Ti3NbCo4Cu2 in Amm2 by r²SCAN => density 7.539 g/cm3, average nearest-neighbor distance 2.428 Å, unit-cell parameter a 2.889 Å, cell parameter along the b axis 9.556 Å, c-axis lattice parameter 9.563 Å, mean bond length at the Ti site for 6-fold coordination 2.458 Å